First-principles data

Ca5YGe3 (Imm2), (101) slab; DFT-PBEsol; surface energy: 0.61 J/m2
GeB31CN31 (R3m), (01-12) slab; DFT (r2SCAN); surface energy: 2.79 J/m2
Pd4Sn (I4/m), (001) slab; DFT (r2SCAN); surface energy: 1.49 J/m2
YSb3S4Br4 (Pm), (201) slab; DFT (r2SCAN); surface energy: 0.10 J/m2
Ta2C (Pbcn), (101) slab; DFT (r2SCAN); surface energy: 3.41 J/m2
epsilon-MoO3, (001) slab; r2SCAN+U; surface energy: 0.07 J/m2
Ru2TaSn (I4/mmm), (114) slab; DFT (r2SCAN); surface energy: 2.00 J/m2
Li3In17N18 (Pm), (110) slab; DFT (r2SCAN); surface energy: 1.46 J/m2